| Formula | Theory | Remark | Result |
|---|---|---|---|
| In0.875Al0.125P/In0.625Al0.375As0.9375P0.0625 on InP(110) | HSE06 + spin-orbit coupling | - | ΔE$_c$ (In$_{0.625}$Al$_{0.375}$As$_{0.9375}$P$_{0.0625}$ relative to In$_{0.875}$Al$_{0.125}$P) -0.017 eV; ΔE$_v$ (In$_{0.875}$Al$_{0.125}$P relative to In$_{0.625}$Al$_{0.375}$As$_{0.9375}$P$_{0.0625}$) -0.313 eV; calculated band gap of In$_{0.875}$Al$_{0.125}$P 1.537 eV; calculated band gap of In$_{0.625}$Al$_{0.375}$As$_{0.9375}$P$_{0.0625}$ 1.207 eV |
| Ge/Al0.6875Ga0.3125As on Ge(110) | HSE06 + spin-orbit coupling | this method failed a lab check: barrier for electrons | ΔE$_c$ (Al$_{0.6875}$Ga$_{0.3125}$As relative to Ge) 0.189 eV |
| K0.5Na0.5TaO3/KTaO3 on SrTiO3(001) | a dielectric-dependent hybrid + spin-orbit coupling | this method failed a lab check: barrier for electrons | ΔE$_c$ (KTaO$_3$ relative to K$_{0.5}$Na$_{0.5}$TaO$_3$) -0.173 eV |
| β-Al$_{0.25}$In$_{0.25}$Ga$_{1.5}$O$_3$/β-Ga$_{1.25}$Al$_{0.75}$O$_3$ heterojunction (substrate: β-Ga$_2$O$_3$(010)) | a dielectric-dependent hybrid + spin-orbit coupling | - | ΔE$_c$ (β-Ga1.25Al0.75O3 relative to β-Al0.25In0.25Ga1.5O3) 0.757 eV; calculated band gap of β-Al$_{0.25}$In$_{0.25}$Ga$_{1.5}$O$_3$ 5.016 eV; calculated band gap of β-Ga1.25Al0.75O3 5.781 eV |